When As at the O position in monoclinic hafnium oxide (O site, CN = 3 (Hf), d_avg = 2.08 Å, M = 0 μB (q = +1), 1 μB (q = 0)) is calculated with DFT-HSE06 (remark: it has rearranged away from the named sites; one charge is never the lowest (negative U); the host also self-traps holes; such energies were too low in their lab check), the vertical emission energy if radiative (hole capture at charge 0) is 1.93 eV and the vertical photoionization energy (hole release from charge +1) is 5.38 eV. When the O2–ScSi(010) adsorption system (scandium/silicon surface termination, Miller indices in the c < a < b setting) is calculated with r2SCAN+rVV10//rev-vdW-DF2 (remark: the same calculation in rev-vdW-DF2 missed its lab check on binding energies; the program warned about an electronic state), the harmonic free energy of adsorption at 10 Pa (200 °C) is -2.79 eV, the harmonic free energy of adsorption at 10 Pa (300 °C) is -2.55 eV and the harmonic free energy of adsorption at 10 Pa (400 °C) is -2.32 eV. When a single Ru adatom on Ti(0001) under 3% of biaxial tension is calculated with DFT-PBEsol, the energy change on exchange with a surface atom is -0.254 eV. We ran r2SCAN+rVV10 on Pt(MeCp)Me3 adsorbed on Mo(110), with half a layer of O in threefold hollows (2×1) (molecular adsorption, coverage 0.89 nm⁻²) (remark: not checked against measurements) and found that its adsorption energy (negative if bound) is -1.02 eV. When the band of the antisymmetric C-H stretch of CH3 bonded to N (the lower in wavenumber of 2 such; 3 modes per cell) at the reacting site after the step N-H* + Hf(NMe2)4 → N-Hf(NMe2)3* + HNMe2 on β-Si3N4(0001) with 6.0 NH2 and 6.0 NH per nm² (1.5 nm² cell) is calculated with DFT-PBEsol (remark: not checked against measurements; the product may have lower forms; rough, from few k-points), the infrared intensity (per cell, summed over both in-plane directions) is 160 km/mol. When gaseous BMe2(NEtMe) (name: (ethylmethylamino)dimethylborane) is calculated with ωB97M-V//ωB97X-D3(BJ), the change in the cation's energy on relaxing from the neutral's geometry is -0.45 eV. We ran DFT-r2SCAN on oxygen vacancy in amorphous indium–gallium oxide (In:Ga atomic ratio 1:2) (realization no. 7 of the 180-atom cell, electron chemical potential at the CBM, atomic reference ½O2) (remark: a learned potential made the glass; not checked against measurements) and found that its formation energy at the most stable site (charge +2) is 1.98 eV and its formation energy at the most stable site (charge 0) is 2.57 eV. We ran B2GP-PLYP-D3(BJ)//ωB97X-D3(BJ) on the gas-phase dissociative ionization e⁻ + SbH2(OiPr) → SbH2⁺ + OiPr + 2 e⁻ (remark: not checked against measurements) and found that its thermochemical threshold energy at 0 K is 11.43 eV. When a capacitor at V = 0 (film: wurtzite GaN (0001), both electrodes: TaC (111) with Ta termination) (thickness 8 cation planes, NaCl-type TaC strained to the film, monodomain) is calculated with r2SCAN+rVV10 (remark: not checked against measurements), the mean out-of-plane polar cation-anion offset in the bulk is 0.64 Å. When gaseous FCO (name: fluoroformyl radical) is calculated with r2SCAN-D4//ωB97X-D3(BJ), the adiabatic ionization energy is 9.50 eV. We ran rev-vdW-DF2//r2SCAN+rVV10 on the reaction [C6H4S]H* + RuO4 → [C6H4S]ORuO2(OH)* at a full inhibitor layer of benzenethiol (bound by PhSH → C6H5S* + ½ H2; 5.4 per nm²) on pristine Cu(111) (cell footprint 1.48 nm²) (remark: not checked against measurements) and found that its transition-state energy (relative to the separated reactants) is 0.10 eV and its reaction energy (from the separated reactants to the adsorbed products) is -1.39 eV. When Se at the Ge position in zinc-blende GeSi (ordered structure, charge state +1, 1 unpaired electron) is calculated with DFT-HSE06 (remark: from a small supercell, whose images affect the defect strongly), the distance from Se to Si (the 3 nearest Si) is 2.53 Å, the stretching force constant between Se and Si (the 3 nearest Si) is 1.6 eV/Å², the distance from Se to Si (the 4th nearest Si) is 2.54 Å and the stretching force constant between Se and Si (the 4th nearest Si) is 2.9 eV/Å². We ran r2SCAN+rVV10//rev-vdW-DF2 on NH3* + F* → NH2* + HF* on δ-Ni2Si(100) (Ni termination, b < a < c) (remark: not checked against measurements) and found that its reaction energy (each species adsorbed separately) is 0.95 eV. When the reaction Ta-N + H2O → Ta-OH + H-N of one molecule with one Ta-N bond in amorphous Ta3N5 (at one 1.93 Å bond picked for a low transition state and for a low product, with the attacked Ta bonded to 6 N, and the leaving N to 2 Ta at an angle of 145° to the bond) is calculated with PBE0-D3(BJ) on r2SCAN+rVV10 geometries (remark: the same calculation in r2SCAN+rVV10 missed its lab check on reaction energies; a learned potential made the glass; other bonds change too; the search is unsure in glasses with a metal; the attacked bond doesn't fully break), the reaction energy (from the free gas and the empty glass, negative if favourable) is -1.50 eV. When La2Rh7 (space group R-3m) is calculated with DFT-r2SCAN, the lattice constant a (hexagonal axes) is 5.303 Å and the lattice constant c (hexagonal axes) is 39.527 Å. When gaseous TiF3Cl (name: chlorotrifluorotitanium) is calculated with ωB97X-D3(BJ), the Ti-F distance (center to ligand) is 1.739 Å, the Ti-Cl distance is 2.175 Å, the Cl-Ti-F angle is 110 degrees and the F-Ti-F angle is 109 degrees. When SiHN(CH3)2* → SiN(CH3)2* + H* on the Si-terminated tetragonal WSi2(112) surface is calculated with harmonic transition-state theory on RPBE//rev-vdW-DF2 (remark: the barrier may be too low, as DFT didn't follow the whole path), the log10 of the backward rate constant in s⁻¹ (300 °C, per site at unit coverages) is 7.4. We ran r2SCAN+rVV10 on rev-vdW-DF2 geometries on an ordered monolayer of the phosphonic acid C6H7O3P (R-PO(OH)2 → RPO3* + H2, R = phenyl) on clean cobalt (0001) surface (molecules packed at 4.76 per nm², 2 to a cell) (remark: not checked against measurements; uncertain by about 0.2 μB) and found that its change in the ferromagnetic slab's spin moment on coating is 1.1 μB per molecule. When the surface reaction SiH3SiHSiH3_ads → SiH3SiH_ads + SiH3_ads on tetragonal MoSi2(112), Si termination is calculated with harmonic transition-state theory on optB88-vdW//rev-vdW-DF2 (remark: the same calculation in rev-vdW-DF2 missed its lab check on barriers; the saddle is mainly another motion than the bond's breaking), the log10 of the forward rate constant in s⁻¹ (200 °C) is 5.5, the log10 of the forward rate constant in s⁻¹ (300 °C) is 6.6, the log10 of the forward rate constant in s⁻¹ (400 °C) is 7.5 and the log10 of the backward rate constant in s⁻¹ (300 °C, per site at unit coverages) is 3.1. We ran DFT-HSE06 on Ge on Al's site in wurtzite AlN (space group P63mc) (in its lowest form at each charge) (remark: not checked against measurements) and found that its change in formation energy at a hydrostatic volume change of -1.5% (charge +1, Fermi level at the valence band top) is 13 meV, its change in formation energy at a hydrostatic volume change of +1.5% (charge +1, Fermi level at the valence band top) is -11 meV, its change in formation energy at -2% biaxial strain in the (001) plane (charge +1, Fermi level at the valence band top) is -173 meV, its change in formation energy at +2% biaxial strain in the (001) plane (charge +1, Fermi level at the valence band top) is 191 meV, its change in formation energy at -1% strain under uniaxial stress along [100] (charge +1, Fermi level at the valence band top) is -36 meV and its change in formation energy at +1% strain under uniaxial stress along [100] (charge +1, Fermi level at the valence band top) is 36 meV. We ran a collision-limit estimate on r2SCAN-D4//PBE0-D3(BJ) with Lindemann falloff on the gas-phase reaction AlHF2 → AlHF + F (remark: not checked against measurements) and found that its log10 of an upper bound on the rate constant in s⁻¹ (300 °C, in 100 Pa of N2) is -44.9. When adsorbed cyclo-CH2CH2CH2CH2CHCH on the (10-15) surface of ruthenium is calculated with rev-vdW-DF2, the shortest bond from adsorbate C to surface Ru is 2.15 Å, the longest C-C bond length within the adsorbate is 1.53 Å and the C-H bond length within the adsorbate is 1.14 Å. When an O atom (bonded to 1 In, 1 Ga and 1 Zn; to 1 In, 1 Ga and 2 Zn without the defect; 2.72 Å from the defect) at an O vacancy (charge 0; the missing O was bonded to 2 In and 1 Zn; nearest metals In at 1.6 Å, In at 1.7 Å, Zn at 2.2 Å, Ga at 3.2 Å and Zn at 3.3 Å) in low-density a-InGaZnO4 (ρ = 5.24 g/cm³) is calculated with DFT-r2SCAN (remark: not checked against measurements; a learned potential made the glass; with the core hole its sign may differ), the initial-state O 1s binding-energy shift (relative to its element's mean in the defect-free film) is -0.37 eV and the initial-state O 1s binding-energy shift (relative to the same atom without the defect) is 0.08 eV. We ran DFT-r2SCAN on rhombohedral lithium tantalate (space group R3c) (structure type LiNbO3, compressive load ∥ [10-10], other σij = 0) (remark: past the first instability in r2SCAN) and found that its volume change (at 18% compressive strain) is -10.9 %, its volume change (at 20% compressive strain) is -12.2 %, its volume change (at 21% compressive strain) is -12.8 % and its volume change (at 21.5% compressive strain) is -13.2 %. We ran ωB97M-V//ωB97X-D3(BJ) on the gas-phase dissociation TiCpF2⁻ → TiCpF⁻ + F (remark: not checked against measurements; a ground state's spin is unsure) and found that its dissociation energy at 0 K is 6.42 eV. We ran HISS on Rh at the Zr position in m-zirconia (total spin moment of 1 μB in the 0 charge state and 0 μB in the -1 charge state) (remark: such values missed their lab check) and found that its relaxation energy (charge 0, from the geometry of charge -1) is 0.85 eV, its Huang Rhys factor (charge 0, from the geometry of charge -1) is 13, its effective phonon energy (charge 0, along the 0/-1 configuration coordinate) is 56 meV, its relaxation energy (charge -1, from the geometry of charge 0) is 0.89 eV, its Huang Rhys factor (charge -1, from the geometry of charge 0) is 14 and its effective phonon energy (charge -1, along the 0/-1 configuration coordinate) is 56 meV. When the aqueous half-reaction [WO(OH)2(H2O)3]²⁺ + e⁻ ⇌ [WO(OH)2(H2O)3]⁺ is calculated with r2SCAN-D4/SMD//B3LYP-D4 with 12 explicit outer waters (remark: the method's mean absolute error on like measurements is 0.30 V), the standard reduction potential vs SHE is -0.37 V. We ran RPBE//rev-vdW-DF2 on the reaction 3/2 NiAl(s) + Ni(CH2CHCH2)Cp(g) → 1/2 Ni5Al3(s) + 11/2 C(s) + 5/2 CH4(g) (remark: this method missed its lab check, putting depositions too far uphill) and found that its electronic reaction energy is -3.86 eV, its reaction free energy with each gas at 1 bar (200 °C) is -4.56 eV, its reaction free energy with each gas at 1 bar (300 °C) is -4.69 eV and its reaction free energy with each gas at 1 bar (400 °C) is -4.82 eV. When calcium and silicon co-doped AlN, hexagonal BN-like polymorph with planarity enforced, 8.33% and 8.33% of cation sites respectively (film constrained in plane to the (0001) net of the wurtzite phase, equibiaxial strain +3%, alloy modeled by one Al40Ca4Si4N48 SQS) is calculated with DFT-PBEsol (remark: not checked against measurements), the energy relative to the wurtzite film is 212.5 meV per formula unit. When the gas-phase dissociation IrFCl3⁻ → IrCl3 + F⁻ is calculated with ωB97M-V//ωB97X-D3(BJ) (remark: not checked against measurements), the dissociation energy at 0 K is 4.41 eV. When N on O's site in alpha-Al2O3 (space group R-3c) (charge 0, spin 1/2, about C2 symmetry, nucleus: O with 4 Al at 1.85 to 1.97 Å, 2.86 Å from the atom with the most spin, mean of 2 alike) is calculated with DD-PBE0 on HSE06 geometries, the isotropic ¹⁷O hyperfine coupling a is -0.53 MHz, the axial ¹⁷O hyperfine coupling b (A∥ = a + 2b) is -0.88 MHz, the quadrupole coupling eQVzz/h of ¹⁷O is 2.49 MHz and the net spin on the atom (in its Voronoi cell) is 0.003 electrons. We ran B3LYP-D4/C-PCM with no outer waters on [FeF(H2O)5]⁺(aq) (octahedron, 2S+1 = 5) and found that its O-H bond length of the most positive H is 0.971 Å, its zero-point energy is 319.1 kJ/mol and its coordination number of Fe is 6.